Simulation summary

| crystal | space group | system | method | DOS within ~0.4 eV of E_F [states/eV per atom] |
|---|---|---|---|---|
| Sn3Ge2C9 | R3m | under 1 GPa | rev-vdW-DF2 | 0.123 |
| Sr3TiMoO7 | I4mm | - | PBEsol | 0.217 |